{"formula": "ordered Sn₀.₅Ge₀.₅Te(11-20) surface", "sg": "#12", "case": "slab thickness = 8.6 Å", "xc": "LDA", "E_vac − E_VBM [eV]": 4.54}
{"formula": "ScSbSTe₂", "sg": "#160", "case": "nanosheet, thickness 1 layer", "xc": "LDA", "cleavage energy E_cl [J m-2]": 0.53}
{"formula": "InAlAsSb", "sg": "#160", "case": "neutral indium on the arsenic site, 28-atom host supercell, chemical potentials taken from the elemental phases", "xc": "PBEsol", "ΔE_f [eV]": 1.00}
{"formula": "CdSnF₆", "sg": "#148", "case": "antimony on the tin site, 1 in every 4 substituted", "xc": "PBE", "a-axis lattice constant [Å]": 5.614, "length of lattice vector c [Å]": 14.82, "mean distance between the dopant and its 6 nearest neighbours [Å]": 2.037, "relative change in volume per atom [%]": 2.202}
{"formula": "ordered HgS₀.₅Te₀.₅(11-20) surface", "sg": "#160", "case": "slab thickness = 8.7 Å", "xc": "LDA", "E_vac − E_CBM [eV]": 4.67}
{"formula": "Co₆Ni₂Si₃Ge", "sg": "#6", "xc": "SCAN", "remark": "doubtful: it includes the strain energy of another functional's geometry", "energy relative to the composition-weighted average of Co₃NiGe₂ and Co₃NiSi₂ in their Pm forms [meV per atom]": 9.000}
{"formula": "ordered PtGe₀.₅Si₀.₅(010) surface", "sg": "#26", "case": "slab thickness = 12.0 Å", "xc": "PBEsol", "average nearest-neighbor distance ⟨d_NN⟩ [Å]": 2.413, "z_max − z_min of the slab's atomic positions [Å]": 10.56, "shortest nearest-neighbor distance [Å]": 2.338}
{"formula": "stishovite (silica)", "case": "(001) surface plane, slab thickness = 4.0 Å", "xc": "HSE06@PBE", "E_vac − E_CBM [eV]": 4.38, "measured": "SiO2 (phase not stated): electron affinity = 0.9 eV"}